the reaction CHCHCHCCH* → CHCHCCH* + CH* on Si-terminated hexagonal MoSi2(10-11)
functional: optB88-vdW//rev-vdW-DF2
remark: not checked against measurements
reaction energy (each species adsorbed separately): -0.16 eV

gas-phase reaction CH2CCHC(CH2)OH → CH2CCHC(CH2)O + H
functional: a collision-limit estimate on ωB97M-V//PBE0-D3(BJ) with Lindemann falloff
remark: not checked against measurements
log10 of an upper bound on the rate constant in s⁻¹ (300 °C, in 100 Pa of N2): -15.0

As substituting for Si at the Σ7 (321)[-111] symmetric tilt grain boundary in diamond-cubic Si, substituting for Si 1.3 Å from the boundary plane, charge 0, one solute atom per 1.66 nm²
functional: r²SCAN
remark: not checked against measurements; a carrier is delocalized, so it depends on the cell's size
segregation energy from a substitutional site in bulk Si (negative if bound): -0.46 eV

monoclinic HfO2 (space group P21/c), Si on Hf's site, charge -1, C1 symmetry, atom: the defect's Si, with 3 O as neighbours
functional: r²SCAN
on-site force constant (stiffest axis, with all other atoms held): 33.1 eV/Å²
on-site force constant (middle axis, with all other atoms held): 25.0 eV/Å²
on-site force constant (softest axis, with all other atoms held): 20.4 eV/Å²

aluminum nitride (space group P6₃mc), γ-line for a rigid shift of 1/3[11̄00] on the (0001) plane, slip between the narrowly spaced planes (glide set), 2×10²⁰ valence-band holes per cubic centimetre
functional: r²SCAN
remark: not checked against measurements
unstable stacking fault energy (relaxed only along the normal): 2387 mJ/m²
fraction of the slip at the energy's maximum (relaxed only along the normal): 0.5
greatest restoring stress (relaxed only along the normal): 41.17 GPa
fault energy after the whole slip (relaxed only along the normal): 208 mJ/m²

amorphous SiO₂ surface with an OH density of 4.1 nm⁻², etch step (*O)2SiF2 + HF(g) → (*O)SiF3 + *OH (HF breaking the Si-O back bond, with a neighbouring group of the surface as the proton's relay; once the site has reacted with 1 HF), reactant-state bonds at one Si centre: r(Si–F) = 1.57/1.57 Å, r(Si–O) = 1.61/1.61 Å, cell area = 1.45 nm²
functional: ωB97M-V//r2SCAN+rVV10 with a CCSD(T) cluster correction
remark: not checked against measurements; one patch of a glass that a learned potential made; one site of one small amorphous model; the surface is metastable, as it has a lower form
adsorption energy before reaction (negative if bound): -0.71 eV
reaction energy (from the separated reactants to the product): -0.54 eV

oxygen vacancy in 3:1:2 amorphous In-Ga-Zn oxide (In:Ga:Zn cation ratio)
functional: HISS
remark: a learned potential made the glass; leaves out levels buried in the valence band; some of its traps are shallow in r2SCAN, and may ionise in a larger cell
standard deviation over sites of the filled Kohn-Sham defect level (charge 0): 0.50 eV

wet-etch step in which aqueous HF₂⁻ and NH₄⁺ together break the Si-O bond of the SiO₂ model Si(OSiH₃)₂(OH)-OSiH₃, 3 additional explicit water molecules, 1 M preassociated etchant, associative pathway
functional: ωB97M-V/SMD//B3LYP-D4
remark: this method missed its lab check
gas-phase electronic part of the Gibbs energy barrier at 25 °C: -37.8 kJ/mol
continuum solvation part of the Gibbs energy barrier at 25 °C: 16.4 kJ/mol
zero-point part of the Gibbs energy barrier at 25 °C: 14.4 kJ/mol
thermal enthalpy part of the Gibbs energy barrier at 25 °C: -4.8 kJ/mol
entropic (-TΔS) part of the Gibbs energy barrier at 25 °C: 67.9 kJ/mol

(2×1)-reconstructed Si₀.₅Ge₀.₅(100) with each dimer atom capped by one H, SiH4 adsorbed, surface cell area 1.22 nm², p = 10 Pa
functional: transition-state theory on r2SCAN+rVV10
remark: not checked against measurements; one random arrangement of the alloy
log10 of the equilibrium fractional coverage by the intact molecule, ignoring reactions (250 °C): -8.2

CH₃CH₂OH on ethylbenzene-modified Ru(0001) (1.3 ethylbenzene molecules nm⁻²), 1.59 nm² cell, PhEt: ethylbenzene
functional: rev-vdW-DF2
remark: this method missed its lab check on clean surfaces
adsorption energy (negative if bound): -0.71 eV

amorphous 5:1:3 indium-gallium-zinc oxide, In atom (bonded to 5 O at 2.05 to 2.28 Å), pristine structure from quench run 3
functional: r2SCAN with semicore states
remark: such values missed their lab check, which had only other elements; a learned potential made the glass
quadrupole coupling C_Q of ¹¹⁵In: -100 MHz

hydrogen-containing amorphous carbon (36 at.% H, cell formula C₉₆H₅₄), one CH4 molecule, at the bottleneck of one cell, 17-membered C ring, centered 1.57 Å from the nearest atom of the unperturbed glass, shortest contact H–H 1.51 Å
functional: r2SCAN+rVV10
remark: not checked against measurements; the glass is a bond-switching model; a lower path may be missing
barrier to permeation (highest point of the easiest path through the glass, relative to the free gas): 2.87 eV
barrier to diffusion (highest point of the easiest path through the glass, relative to the lowest site): 2.88 eV
zero-point correction to the barrier to permeation: 0.17 eV